2-atom Al cluster on the bare GaN(10-10) surface, lowest form found, unreacted with the surface | HSE06+D3(BJ)//r2SCAN+rVV10 (remark: the same calculation in r2SCAN+rVV10 missed its lab check; the intact adatom is only metastable) | per-atom dissociation energy of the supported cluster into isolated adatoms: 0.33 eV | energy to remove one atom from the cluster as an isolated adatom: 0.66 eV
6-atom Sb cluster on the bare ZrN(100) surface, lowest form found, unreacted with the surface | RPBE (remark: the same calculation in r2SCAN+rVV10 missed its lab check; the program warned about an electronic state) | per-atom dissociation energy of the supported cluster into isolated adatoms: 0.03 eV | energy to remove one atom from the cluster as an isolated adatom: -0.10 eV | average energy per atom needed to remove all atoms of the cluster from the surface to vacuum as free atoms: 2.61 eV | reaction energy for dissociation into adsorbed fragments of 4 and 2 atoms: -0.22 eV | reaction energy for dissociation into adsorbed fragments of 3 and 3 atoms: -0.04 eV